DFT results

MACE-MPA-0 (machine-learned potential) run on Y2Cu3GaGe4 in #115, Ge_Cu^× defect (4-fold site), 30-atom supercell, elemental reference states finished: formation enthalpy = 1.59 eV
r2SCAN-L run on Pt2GeSi2 in P21/m finished: DOS near EF (about ±0.2 eV) = 0.319 states/eV per atom
PBE0 run on arsenic pentasulfide in #43, Cl_S defect (next to 2 As), 1 out of 30 (remark: doubtful) finished: theoretical maximum gap around the Fermi energy = 2.588 eV [experiment: undoped As2S5 (amorphous): optical gap = 2.2 eV (optical absorption edge)]
DFT-HSE06 run on Ca2LaSbO6 in #14, (001) surface plane, 4.1 Å thin film finished: theoretical direct gap Eg,dir = 3.237 eV
DFT (LDA) run on FeCoSi in #62, (010) surface plane, 7.4 Å thin film finished: work function φ = 5.18 eV
HISS+SOC run on Hf3ZrSe6Te2 in #8, freestanding sheet, N = 2 layers finished: theoretical direct gap Eg,dir = 0.613 eV
DFT-PBEsol run on LiBa5Nb4O15 in R-3m, neutral Nb vacancy (6-fold site), 25-atom cell finished: DOS near EF (about ±0.4 eV) = 0.939 states/eV per atom
BLYP run on AuAg4Sn in #2 finished: DOS near EF (about ±0.4 eV) = 0.282 states/eV per atom
DFT-PBEsol run on PtAuMgAg in #10 finished: atomic volume = 16.3 Å³/atom
DFT-r2SCAN run on CaNi4Sb2 in #136, (100) surface plane, 11.3 Å thin film finished: DOS near EF (about ±0.2 eV) = 0.805 states/eV per atom
PET-OMat-S (machine-learned potential) run on La3YSb4 in #65 finished: atomic volume = 33.8 Å³/atom
DFT-PBEsol run on Ag4In in #166 finished: theoretical bandgap energy = 0.00 eV
DFT-r2SCAN run on PbFCl-type CaHCl in P4/nmm, Y substituting for Ca, 1 in 8 finished: lattice parameter along the a axis = 3.753 Å, c-axis length = 7.222 Å, ⟨d⟩ from the doped site to its 4 NNs = 2.196 Å, ΔV/V (per-atom volumes) = 1.560 %
DFT-HSE06 run on ordered IrGa0.75Al0.25 in #123, H_i^× defect, 32-atom supercell, elemental reference states (remark: doubtful: it includes the strain energy of another functional's geometry) finished: formation enthalpy = 1.10 eV
DFT-r2SCAN run on Mg2LaAu4Zn in #166, (10-10) surface plane, 5.2 Å thin film finished: work function φ = 3.65 eV
DFT-HSE06 run on GeSi5 in #155, (0001) surface plane, 12.7 Å slab, dangling bonds saturated with H finished: distance between the slab's top and bottom atomic planes, not counting H = 10.34 Å, closest contact distance among atoms other than hydrogen = 2.340 Å
r2SCAN+D3(BJ)-ATM run on MgCd5S2Te4 in #1, Ga_Cd defect (site 4 of 5), 1 out of 10 finished: theoretical maximum gap around the Fermi energy = 0.558 eV, theoretical gap between the highest occupied and lowest unoccupied levels = 0.000 eV
r2SCAN+SOC run on dihafnium silicide in #140 finished: DOS near EF (about ±0.4 eV) = 0.400 states/eV per atom
HSEsol run on Pt4Si in P4/nmm (remark: doubtful) finished: DOS near EF (about ±0.2 eV) = 0.396 states/eV per atom
HSE06+D3(BJ) run on Sn3Ge2S2Se8 in #164, Cl_S defect, 1 out of 6 finished: DOS near EF (about ±0.4 eV) = 0.112 states/eV per atom
DFT-HSE06 run on potassium hexafluorophosphate in #148, (11-20) surface plane, 11.0 Å thin film (remark: doubtful) finished: surface energy σ = 0.08 J m-2
PBEsol+DMFT run on westerveldite (iron arsenide) (remark: not the ground state) finished: largest long-lived d-shell local moment in the paramagnetic state = 0.506 Bohr magnetons, instantaneous d-shell moment (maximum over sites) = 1.736 Bohr magnetons, quasiparticle mass enhancement = 1.736
SOGGA run on CeYRh2P2 in #7 (remark: doubtful: it includes the strain energy of another functional's geometry) finished: ΔE_mix vs. I41md YRhP and I41md CeRhP = 0.946 meV per atom
DFT-r2SCAN run on HfZrCoSi2 in #119 finished: magnetization M = 0.32 Bohr magnetons per atom